Simulation summary

| crystal | system | theory | remark | result | expt. |
|---|---|---|---|---|---|
| the aqueous equilibrium [Mg(H2O)6]²⁺ + C2H6O7P2²⁻ ⇌ [Mg(C2H6O7P2)(H2O)4] + 2 H2O | ligand, in any protonation state: 1-hydroxyethane-1,1-diphosphonate | r2SCAN-D4/SMD//B3LYP-D4 with 12 explicit outer waters | the same calculation in ωB97M-V/SMD missed its lab check; the method's mean absolute error on like measurements is 1.9 log units | log₁₀ K_bind (25 °C) 6.7 | - |
| titanium tin carbide MAX phase | - | PBEsol | - | lattice parameter a 3.1383 Å; length of lattice vector c 13.6408 Å | a = 3.163, c = 13.679 Å (211 MAX phase) |
| (0001) face of ruthenium with 25% of its hcp hollows filled by oxygen in a 2×2 superstructure | reacted TiCl4 (split into Cl3Ti (on O and Ru) and Cl (on Ru)), coverage 0.99 × 10¹⁴ cm⁻² | r2SCAN on r2SCAN+rVV10 geometries | other products may be lower | electron work function (EWF) with adsorbate 5.62 eV | - |
| α-cristobalite SiO2(101) with 4.9 single silanols per nm² | reaction O-SiH2(NHtBu)* + H2O + H2O → O-SiH2(OH)* + tBuNH2 + H2O (co-reactant's ligand exchange; following O-H* + SiH2(NHtBu)2 → O-SiH2(NHtBu)* + tBuNH2; the grafted Si is bonded to one O of the surface), 1.63 nm² cell | r2SCAN+rVV10 | this method missed its lab check on barriers; a higher saddle may lie on the way; a lower path may exist | activation energy from the adsorbed state 0.83 eV; apparent activation energy (TS relative to the separated reactants) -0.43 eV; reverse activation barrier measured from the adsorbed final state 0.94 eV; effective energy barrier including the desorption step (largest climb from any state to any later state) 1.24 eV | - |
| amorphous In-Ga-Zn oxide (In:Ga:Zn = 1:1:2) | Zn atom (bonded to 4 O; 3.76 Å from the defect) at interstitial H (charge -1; as a hydroxyl; nearest metals Ga at 2.5 Å, In at 2.7 Å, Ga at 2.8 Å, In at 3.0 Å and Zn at 3.1 Å) | HSE06 on r2SCAN geometries | such values missed their lab check; a learned potential made the glass; the structure isn't a minimum in HSE06; metals trap two of the electrons, and in HSE06 such forms are almost never as stable as charge +1; includes a lasting rearrangement of the glass | ⁶⁷Zn quadrupole coupling C_Q (eQV_zz/h) 17.9 MHz | - |
| gas-phase dissociation AlCl2(NMe3) → AlCl2 + NMe3 | - | r2SCAN-D4//ωB97X-D3(BJ) | not checked against measurements | D_0 1.41 eV | - |
| rutile TiO2 codoped with 2 La_Ti and 1 Mo_Ti per 8 f.u. | most stable configuration found, fully relaxed cell, P1 symmetry | r2SCAN+rVV10 | not checked against measurements; the rutile cell is partly reconstructed | average La bond length 2.484 Å; shortest La–X bond (X = any bonded atom) 2.369 Å; effective coordination number (ECN) of lanthanum 6.8; largest lanthanum shift from the ideal position 0.67 Å; average Ti bond length 1.874 Å; shortest Ti–X bond (X = any bonded atom) 1.727 Å | - |
| non-crystalline In–Ga–Zn oxide with [In]:[Ga]:[Zn] = 2:3:1 | Ga atom (neighbours O at 1.81, 1.87 and 1.87 Å; H at 1.60 Å; nearest metal Zn at 3.04 Å; 1.6 Å from the defect) at an O vacancy holding two H (charge +2; as one H on metal and a hydroxyl; the missing O was bonded to 2 In, 1 Ga and 1 Zn; nearest metals Ga at 1.8 Å, In at 2.2 Å, Zn at 2.5 Å, In at 2.5 Å and In at 3.6 Å) | HSE06 ΔSCF on r2SCAN geometries | not checked against measurements; a learned potential made the glass; without the cell's charged background, about 0.2 eV higher per unit of positive charge | Ga 2p core-level shift (CLS) from the mean Ga binding energy in the pristine film 0.17 eV | - |